Computed values

We ran harmonic transition-state theory on r2SCAN+rVV10//rev-vdW-DF2 on the reaction NH3* + O* → NH2* + OH* on Al/Co-terminated CoAl(110) (remark: the same calculation in rev-vdW-DF2 missed its lab check on barriers; a lower minimum lies just before the saddle; the slab's lower magnetic state isn't used) and found that its log10 of the forward reaction rate per site in s⁻¹ at unit coverages and 200 °C is 3.9, its log10 of the forward reaction rate per site in s⁻¹ at unit coverages and 300 °C is 5.4 and its log10 of the forward reaction rate per site in s⁻¹ at unit coverages and 400 °C is 6.4.
When an O atom (bonded to 1 In and 3 Zn; 2.80 Å from the defect) at an O vacancy holding one H (charge +1; as H on metal; the missing O was bonded to 1 In and 3 Zn; nearest metals Zn at 1.7 Å, Zn at 1.9 Å, In at 2.2 Å, Zn at 2.5 Å and Ga at 3.6 Å) in non-crystalline In–Ga–Zn oxide with [In]:[Ga]:[Zn] = 1:1:4 is calculated with HSE06 on r2SCAN geometries (remark: such values missed their lab check; a learned potential made the glass), the C_Q (e²qQ/h) of ¹⁷O is -1.45 MHz.
We ran r2SCAN-D4//ωB97X-D3(BJ) on the CHFCl⁺ + F + 2e⁻ channel in electron ionization of gaseous CHF2Cl and found that its thermochemical onset at 0 K is 13.42 eV.
We ran HSE06 on r2SCAN geometries on an O atom (bonded to 2 In and 2 Ga; 3.98 Å from the defect) at interstitial H (charge -1; as H on metal; nearest metals Ga at 1.8 Å, In at 1.9 Å, In at 2.7 Å, Ga at 2.9 Å and Ga at 3.4 Å) in amorphous indium gallium oxide with an atomic In:Ga ratio of 1:2 (remark: such values missed their lab check; a learned potential made the glass; usually not the lowest form at this charge) and found that its C_Q (e²qQ/h) of ¹⁷O is 1.85 MHz.
When HfRuP (P-62m) ((10-10) top surface, current in that plane and perpendicular to [0001], single crystal with fully diffuse surfaces) is calculated with PBEsol + a Boltzmann size-effect model (remark: not checked against measurements; its bulk resistivity comes from a calculation that missed its lab check; the lattice has imaginary phonons at 295 K in one or more functionals; the mean free path is too short for Boltzmann transport to be reliable), the ρ_film (5 nm, 295 K) is 452 uOhm cm, the ρ_film (10 nm, 295 K) is 437 uOhm cm and the ρ_film (20 nm, 295 K) is 430 uOhm cm.
We ran ωB97M(2) with measured sublimation enthalpies and rev-vdW-DF2's formation energy of the solid on the reaction Al(CH3CH(CH2)CH3)3(g) + RuCp2(g) → RuAl(s) + 2 CpH(g) + 3 CH3C(CH2)CH3(g) + 1/2 H2(g) (remark: the same calculation in ωB97M-V missed its lab check) and found that its reaction enthalpy ΔH at T = 298 K is 1.67 eV.
We ran transition-state theory on rev-vdW-DF2//r2SCAN+rVV10 on the reaction [C3H4F3S]* + MoO2Cl2 → Cl* + [C3H4F3S]MoO2Cl at a full inhibitor layer of CF3C2H4SH (bound by CF3C2H4SH + OH* → C3H4SF3* + H2O; 2.7 per nm²) on a-Al2O3 with a surface OH coverage of 7.2 per nm² (cell footprint 1.11 nm², gas pressure set to 10 Pa) (remark: not checked against measurements; no saddle was found; one patch of a glass that a learned potential made; the products lie above the transition state; the slab has a lower form; with estimated vibrations) and found that its decadic logarithm of the reaction probability per incident molecule at 400 °C is 0.0.
When gaseous MoCpCl2⁺ (triplet, cation of: dichloro(cyclopentadienyl)molybdenum) is calculated with r2SCAN-D4//ωB97X-D3(BJ) (remark: the singlet is spin-contaminated, so the true gap is probably about twice this), the triplet-to-singlet electronic energy change is 0.24 eV.
We ran RPBE + defect scattering theory on Te_{W} in W (Im-3m, #229) (remark: spin-orbit coupling would change it) and found that its dilute-limit defect resistivity per at.% is 9.60 μΩ cm per at.%.
We ran r2SCAN + T-matrix and Boltzmann transport on In_{C} in 4H-SiC (polytype 4H, C h-site, defect charge +2, spin 2S = 3, no carrier-phonon scattering, N_def = 1×10²⁰ cm⁻³, orientational average) (remark: this method missed its lab check on dopants that give free carriers; leaves out scattering by the defect's spin or reorientation) and found that its κL (300 K, defect mass perturbation only) is 160 W/mK.
We ran PW6B95-D3(BJ)//ωB97X-D3(BJ) on the gas-phase silylation Rh(CH2CHCH2)3 + SiHCl3 → Rh(CH2CHCH2)2(SiCl3) + CH3CHCH2 (remark: not checked against measurements) and found that its enthalpy barrier at 298 K with respect to the free reactants on the singlet potential energy surface is 28.0 kJ mol⁻¹.
When the gas-phase reaction AlH2(dmap) → AlH2(CH3NCH2CH(CH3)O) + CH3 (dmap: 1-dimethylamino-2-propoxide) is calculated with RPBE//PBE0-D3(BJ) (remark: not checked against measurements), the enthalpy change for the reaction at 298 K is 251.1 kJ mol⁻¹.
We ran rev-vdW-DF2 on the band of the O-H stretch of OH bonded to Ga and In (2 modes per cell) on amorphous InGaZnO4 with 6.9 OH per nm² (1.2 nm² cell) (remark: such values missed their lab check in r2SCAN+rVV10; one small patch, and a learned potential made the glass) and found that its ω_harm (intensity-weighted mean) is 3655 1/cm.
When the reaction Ga* + TMEDA(g) → Ga(TMEDA)* (TMEDA = tetramethylethylenediamine) at a top Ga atom (originally bonded to 3 F and 2 O) on fluorinated β-Ga2O3(010), θ(F) = 11.6 nm⁻² (1.37 nm² supercell) is calculated with RPBE//r2SCAN+rVV10 (remark: not checked against measurements; the surface is metastable, as it has a lower form), the reaction energy of the ligand's uptake is -0.25 eV.
When perovskite SrTiO3:La,Na (1 La_Sr + 1 Na_Sr per 4 f.u.) (lowest-energy config. found, stress = 0, SG P1, pseudocubic a ≤ b ≤ c) is calculated with PBEsol on r2SCAN+rVV10 geometries (remark: not checked against measurements; its symmetry isn't settled), the mean Z*aa(O) is -3.24 e, the avg. O Born effective charge (BEC, bb component) is -3.23 e and the mean Born effective charge Z*cc of O is -3.21 e.
We ran a collision-limit estimate on CCSD(T)//PBE0-D3(BJ) with Lindemann falloff on the gas-phase reaction AlI3 → AlI2 + I (remark: not checked against measurements) and found that its log k upper limit (base 10, k in s⁻¹) at 300 °C and 100 Pa N2 is -16.1.